Simulation summary

formula  symmetry  system  functional  result
TiCs2BrI4Cl  Cm  -  PET-MAD-S 1.6+D3(BJ) (machine-learned potential)  average volume per atom 39 Å3/atom
(110)-oriented ordered Ba0.5Ca0.5Si2 surface  C2221  19.5 Å film  WC  calculated energy gap 0.0 eV
(010)-oriented Sn2Si3CGe4 surface  Cm  7.8 Å film  r2SCAN+D3(BJ)  WF 4.7 eV
SbSeI  P21/c  S substituting for Se, 1 in 12  rev-vdW-DF2  substitutional energy -0.2 eV